Calculated properties

We ran DFT-r2SCAN on CuIn₃Ga₃Ge₂ in P6̄2m, No. 189 and found that its formation energy from the elements is 0.11 eV atom⁻¹.

We ran DFT-r2SCAN on LiMgIrCl₆ in P3̄1c, No. 163 and found that its formation energy from the elements is -1.48 eV atom⁻¹.